First-principles data

compound, symmetry, system, method, result
LuSi, "Cmcm, no. 63", -, LDA, net moment 0.00 μB/atom
PbCl2-type ThS₂, -, -, Boltzmann equation in r²SCAN, mean lattice thermal conductivity at 300 K by the Boltzmann equation in r2SCAN 2.54 W/(m K)
Ta₂Co, "I4/mcm, no. 140", -, r²SCAN+rVV10, energy of formation -0.18 eV/atom
cubic perovskite CsPbI₃, -, -, r²SCAN+rVV10, change of the mean refractive index with pressure 71.64 10⁻³ per GPa; largest stress-optic coefficient 94.4 per TPa; largest acousto-optic figure of merit for longitudinal sound 234.58 10⁻¹⁵ s³/kg; largest Brillouin figure n⁷p²/ρv 3095.5 10⁻⁹ m² s/kg
LaCBr, "C2/m, no. 12", -, r²SCAN+rVV10, "spin polarisation of the current, negative for the minority spin 0.0 %; root-mean-square Fermi velocity 4.89 10⁵ m/s; lowest plasma frequency of any direction 0.34 eV; resistivity times mean free path 29.2 10⁻¹⁶ Ω m²; resistivity times mean free path, along the best axis 15.5 10⁻¹⁶ Ω m²; highest plasma frequency of any direction 4.41 eV"
Bi₂ZnTe₄, "C2, no. 5", -, HSE06, theoretical band gap 0.31 eV
Cs₂NiP₂, "Cmcm, no. 63", -, r²SCAN, electronic permittivity 7.19
CdGaSbS₄, "I4̄, no. 82", -, r²SCAN+rVV10, "lowest optical vibration at Γ 11 cm⁻¹; highest vibration at Γ, with the longitudinal shift 359 cm⁻¹"
PtCuIn₃Sn, "Pmm2, no. 25", "wavelength: 900, thickness: 10", PBEsol, chroma C* 2; share of sunlight that a flat surface absorbs 27 %; transmittance of daylight through a film 10 nm thick 17 %; width of the hyperbolic range of photon energy 0.00 eV; contrast of the reflectance between polarisations at 900 nm 7 points
La₃YI₂O₁₂Cl₂, "P2, no. 3", -, r²SCAN, energy of formation -2.17 eV/atom
CaNi4As2, P42/mnm, -, r²SCAN+rVV10, volume 13.8 Å³/atom
Mg₂AsI, "P3̄m1, no. 164", -, r²SCAN+rVV10, mean electron mass 0.53 m_e
KTi₂CO₂, "P3̄m1, no. 164", -, r²SCAN, resistivity at 300 K of a square wire 8 nm wide in r2SCAN 32.9 μΩ cm
BeSi₂P₂, "I4₁/amd, no. 141", -, r²SCAN, theoretical least direct gap 0.89 eV
MgPt₄Ga₄, "R3̄m, no. 166", -, r²SCAN, width of the hyperbolic range of photon energy 0.00 eV; chroma C* 14; lightness L* 80; redness a* 4; yellowness b* 14; least plasma energy over polarisations 4.42 eV
K3Li2ThP3, C2/m, temperature: 300, "Boltzmann equation in PET-MAD, on a structure that the potential relaxed and DFT didn't", "mean lattice thermal conductivity at 300 K by the Boltzmann equation in a learned potential 0.60 W/(m K); lattice thermal conductivity in its best direction at 300 K by the Boltzmann equation in a learned potential 0.73 W/(m K); lattice thermal conductivity in its worst direction at 300 K by the Boltzmann equation in a learned potential 0.54 W/(m K); ratio of the best direction's lattice thermal conductivity to the worst's at 300 K by the Boltzmann equation in a learned potential 1.35; mean lattice thermal conductivity with one isotope of each element at 300 K by the Boltzmann equation in a learned potential 0.60 W/(m K); mean width of the phonons, as a share of their frequency, at 300 K by the Boltzmann equation in a learned potential 7.1 %"
GaSeCl, "Pnnm, no. 58", -, rev-vdW-DF2, volume 25.5 Å³/atom
LiCuThI6, P3, -, vdW-DF-cx, net moment 0.00 μB/atom
RbPb(CO₃)F, "P6̄m2, no. 187", wavelength: 1064, "at 1064 nm, r²SCAN carried to HSE06's gap by Miller's rule", phase-matched effective d at 1064 nm in the best direction 5.42 pm/V; phase-matched d²/n³ at 1064 nm 5.513 pm²/V²; powder's d at 1064 nm 4.52 pm/V; largest d for like polarisations at 1064 nm 6.55 pm/V
Ce₂N₂S, "P3̄m1, no. 164", temperature: 300, r²SCAN, share of the heat-carrying phonons' scattering that is by four-phonon collisions at 300 K by the Boltzmann equation in r2SCAN 4 %; free path beyond which half of the heat is carried at 300 K by the Boltzmann equation in r2SCAN 68.2 nm
Ruddlesden-Popper Ba₃Zr₂S₇, "I4/mmm, no. 139", -, r²SCAN, electronic permittivity 7.08
K₂LiVO₄, "C2/m, no. 12", -, r²SCAN, static permittivity 7.7
LiSb₂, "P4/mbm, no. 127", -, "r²SCAN, from the optical spectrum", plasma energy of the free electrons 7.41 eV
K₂Si₂O₅, "Cc, no. 9", -, HSE06, theoretical least direct gap 6.17 eV
LiPdAl₂, "Fm3̄m, no. 225", -, r²SCAN, phonon-limited resistivity at 300 K 5.8 μΩ cm
In₂HSe₃I, "Cm, no. 8", element: Se, r²SCAN, mean screening shift of Se 3d5/2 0.77 eV
CaDyReH₆, "F4̄3m, no. 216", -, "PBEsol, fully quasi-harmonic", mean linear thermal expansion at 300 K in the full quasi-harmonic approximation by PBEsol 17.1 10⁻⁶/K
Ta3WBC3, Cmcm, -, "r²SCAN+rVV10, from the Fermi surface", mean plasma frequency 5.57 eV
GdRh3B2, P6/mmm, -, "PBEsol, Reuss's bound at 300 K", Reuss bulk modulus at 300 K by PBEsol 216 GPa
CsLiBeCl₄, "I4̄, no. 82", -, r²SCAN+rVV10, theoretical band gap 6.37 eV
NiAs-type CoSb, -, -, PBEsol, resistivity at 300 K of a square wire 8 nm wide 17.9 μΩ cm
Ba₂ZnAlGe₂, "P3m1, no. 156", -, PBEsol with the coupling to phonons, Sommerfeld coefficient γ 16.10 mJ/(mol K²)